Simulation summary

At the the study of a defect (r2SCAN+rVV10, against HSE06's band edges) level, Na in an interstitial position (Naᵢ) in gold oxide (AuO) (C2/m) shows a defect formation energy at mid-gap under the most favorable growth conditions of 1.79 eV and an interstitial formation energy at mid-gap (elemental reference) of -1.34 eV.

According to r2SCAN+rVV10, hafnium tungsten oxide (HfWO₄) (Cmmm) has an E_f of -2.80 eV atom⁻¹.

At the the study of doping limits (r2SCAN+rVV10, against HSE06's band edges) level, orthorhombic MgSiN2 (Pna21) shows a p-type doping limit above the VBM of 0.64 eV, an n-type doping limit below the conduction band minimum of 0.84 eV and a lower of the two doping limits, each measured into the gap from its band edge of 0.64 eV.

According to r2SCAN, gadolinium iron scandium oxide (Gd₇FeSc₈O₁₆) (R3̄m) has a calculated band gap of 0.00 eV.

According to r2SCAN, interstitial F in rock-salt CdS (Fm-3m) has a relaxation volume of one F interstitial of 18.6 Å^3 and a M_tot(host cell + one F atom) − M_tot(host cell) of 0.00 Bohr magnetons.

At the r2SCAN+rVV10 level, In₃₂As₂₄P₈Cl (Imm2) (no spin) shows an E_f of -0.33 eV atom⁻¹.

At the r2SCAN level, FeGa₈B₈F₃₁(11̄1) (P1) (remark: perhaps lowered by a distortion) shows a surface energy σ of 0.15 J/m^2.

According to RPBE, tantalum niobium boride (TaNb₂B₄) (Immm) (remark: −0.91 eV on another face) has a RPBE E_ad(OH) of -1.51 eV.